IGZO [P2/m], In-site W (W_{In}), Ga and Zn ordered in rows, charge +1, spin 1, on the In site with 6 O at a mean 2.19 Å, about C2h symmetry, nucleus: O with 1 Ga at 1.95 Å and 3 In at 2.20 to 2.24 Å, 3.99 Å from the atom with the most spin, mean of 2 alike / DD-PBE0 on HSE06 geometries (remark: sensitive to the k-mesh) / a_iso(¹⁷O) -3.83 MHz / electron–nuclear dipolar coupling constant T for ¹⁷O (A∥ = A_iso + 2T) 0.40 MHz / ¹⁷O NQCC -1.65 MHz / Voronoi spin population of the atom 0.009 electrons
initially bare α-quartz SiO2(0001), closed by siloxane bridges, after replacing 2.8 O per nm² by S, 1.44 nm² cell / r2SCAN+rVV10 / mean Bader charge of lifted surface Si bonded to 2 S from the added atoms, before modification 3.35 e / final mean Bader charge on lifted surface Si with 2 bonds to added S 3.07 e / mean interatomic distance r(Si–O) in the unmodified structure for back bonds that remain intact when surface Si binds 2 added S and is lifted 1.606 Å / average length of the remaining back bonds to O on the modified surface, for lifted surface Si binding 2 added S 1.628 Å
4H-silicon carbide, As–Cl defect pair (As_{Si}–Cl_{C}), on the hexagonal C and hexagonal Si sites, magnetic moment 0 μB in the +2 charge state and 1 μB in the +1 state, metastable configuration at charge +2 / DD-r2SCAN (remark: depends on the cell's size; such values missed their lab check) / vertical emission energy for recombination of a conduction band electron with the defect in charge state +2 0.76 eV / vertical optical transition energy for electron ionization at q = +1 1.93 eV / vertical transition energy for radiative hole capture, initial charge state +1 1.57 eV / vertical optical transition energy for hole ionization at q = +2 2.74 eV
Si(111), with one OH on each top Si atom, band of the bend of OH bonded to Si (4 modes per cell) at the reacting site after the step O-H* + SiMe3(NMe2) → O-SiMe3* + HNMe2, 1.2 nm² cell / r2SCAN+rVV10 (remark: an idealized termination; the product may have lower forms) / lower end of the band's harmonic frequency range 901 cm^-1 / ν̃_harm of the band's highest-wavenumber component 937 cm^-1